First-principles data

CuInSTe [I212121, orthorhombic] was studied in PET-OMat-S+D3(BJ) (machine-learned potential), where its shear modulus (Hill average) equals 19.37 GPa and its Young's modulus (Hill average) equals 52.39 GPa.